DFT results

## barium zirconium sulfide (Ba₄Zr₃S₁₀) [I4/mmm], -1.5% uniaxial strain along [110]
HSE06 results
calculated energy band gap: 1.17 eV